Simulation summary

C (space group Fd-3m), Nb on C's site, charge -1, spin 1, about Td symmetry, nucleus: Nb with 12 C at 1.90 to 2.59 Å, part of the defect and with the most spin; DD-PBE0 on HSE06 geometries (remark: transition-metal guests' couplings missed their lab check; much of the isotropic part may be the PAW potential's error; the PAW potential put a test molecule's isotropic part far off; the orbital term is left out, and may be large); isotropic ⁹³Nb hyperfine coupling a -85.6 MHz